monoclinic Al₃GaN₄ (Pm, No. 6) by Boltzmann equation in r²SCAN -> share of the lattice thermal conductivity that is tunnelling between modes in r2SCAN at 300 K 0.00 %, ratio of the best direction's lattice thermal conductivity to the worst's at 300 K by the Boltzmann equation in r2SCAN 1.42, lattice thermal conductivity in its worst direction at 300 K by the Boltzmann equation in r2SCAN 123.05 W/(m K), mean width of the phonons, as a share of their frequency, in r2SCAN at 300 K 0.2 %, mean lattice thermal conductivity at 300 K by the Boltzmann equation in r2SCAN 142.88 W/(m K)
Rb2CdZn2GeTe6 (P212121) by Boltzmann equation in r²SCAN -> share of the lattice thermal conductivity that is tunnelling between modes in r2SCAN at 300 K 29 %, ratio of the best direction's lattice thermal conductivity to the worst's at 300 K by the Boltzmann equation in r2SCAN 1.62, lattice thermal conductivity in its worst direction at 300 K by the Boltzmann equation in r2SCAN 0.42 W/(m K), mean width of the phonons, as a share of their frequency, in r2SCAN at 300 K 3.5 %, mean lattice thermal conductivity at 300 K by the Boltzmann equation in r2SCAN 0.52 W/(m K)
monoclinic Zn₃Hg₃Cs₄Ge₂Se₁₂ (C2, No. 5) by Boltzmann equation in r²SCAN -> share of the lattice thermal conductivity that is tunnelling between modes in r2SCAN at 300 K 52 %, ratio of the best direction's lattice thermal conductivity to the worst's at 300 K by the Boltzmann equation in r2SCAN 1.45, lattice thermal conductivity in its worst direction at 300 K by the Boltzmann equation in r2SCAN 0.21 W/(m K), mean width of the phonons, as a share of their frequency, in r2SCAN at 300 K 5.8 %, mean lattice thermal conductivity at 300 K by the Boltzmann equation in r2SCAN 0.27 W/(m K)
monoclinic HfO₂ by Boltzmann equation in r²SCAN -> share of the lattice thermal conductivity that is tunnelling between modes in r2SCAN at 300 K 3.00 %, ratio of the best direction's lattice thermal conductivity to the worst's at 300 K by the Boltzmann equation in r2SCAN 1.34, lattice thermal conductivity in its worst direction at 300 K by the Boltzmann equation in r2SCAN 10.30 W/(m K), mean width of the phonons, as a share of their frequency, in r2SCAN at 300 K 1.4 %, mean lattice thermal conductivity at 300 K by the Boltzmann equation in r2SCAN 12.34 W/(m K); vs measured: thermal conductivity 1.14 W/(m K) (monoclinic)
monoclinic ZrBiSrCs₃Te₃ (P2₁, No. 4) by Boltzmann equation in r²SCAN -> share of the lattice thermal conductivity that is tunnelling between modes in r2SCAN at 300 K 36 %, ratio of the best direction's lattice thermal conductivity to the worst's at 300 K by the Boltzmann equation in r2SCAN 1.05, lattice thermal conductivity in its worst direction at 300 K by the Boltzmann equation in r2SCAN 0.27 W/(m K), mean width of the phonons, as a share of their frequency, in r2SCAN at 300 K 5.5 %, mean lattice thermal conductivity at 300 K by the Boltzmann equation in r2SCAN 0.28 W/(m K)
triclinic Zn₃HgAg₂Tl₂As₄Se₁₂ (P1, No. 1) by Boltzmann equation in r²SCAN -> share of the lattice thermal conductivity that is tunnelling between modes in r2SCAN at 300 K 51 %, ratio of the best direction's lattice thermal conductivity to the worst's at 300 K by the Boltzmann equation in r2SCAN 1.58, lattice thermal conductivity in its worst direction at 300 K by the Boltzmann equation in r2SCAN 0.23 W/(m K), mean width of the phonons, as a share of their frequency, in r2SCAN at 300 K 6.1 %, mean lattice thermal conductivity at 300 K by the Boltzmann equation in r2SCAN 0.29 W/(m K)